GGA-PBE gives orthorhombic Br3Cl3Cs2Sn2 in Amm2, No. 38 a hole mass (harmonic mean over directions) of 0.165 m_e. GGA-PBEsol gives a (10-10)-oriented film of Ag3In (thickness ≈ 8 Å, Sn substituted for the outermost In) (remark: doubtful) a density of states within about 0.2 eV of the Fermi level of 0.339 states/eV per atom. GGA-PBEsol predicts that fcc copper (1 1 1) (4.1 Å thick layer) has a mean distance to the nearest neighbour of 2.513 Å, a distance between the film's outermost nuclei of 2.048 Å and a shortest distance between two atoms of 2.513 Å. BLYP+D3 gives neutral v_{O} (site 1 of 3) in orthorhombic barium orthosilicate in Pnma, No. 62 (supercell size: 28 atoms, reference: pure elements) (remark: doubtful: it includes the strain energy of another functional's geometry) a defect formation energy of 5.95 eV. GGA-PBEsol gives orthorhombic AlLi4O6Ta (0 1 0) in Amm2, No. 38 (5.2 Å thick layer) an ionization energy of 5.14 eV. SevenNet-l3i5 (machine-learned potential) predicts that N substituting for O (next to 1 Si and 2 Sn) in Sn3SiO8 in Cmmm (1 in 16) has a substitution energy of 4.62 eV. EAM (force field) predicts that Cu4Al3 in R-3m has a shear modulus (Hill average) of 25.46 GPa, a Young's modulus (Hill average) of 69.36 GPa, an elastic constant C11 of 118.9 GPa, an elastic constant C12 of 65.57 GPa, an elastic constant C13 of 62.70 GPa and an elastic constant C33 of 136.3 GPa. PBE0@PBE predicts that a two-dimensional crystal of GeHf2O6Sn (remark: doubtful) has an ionization energy of 6.99 eV.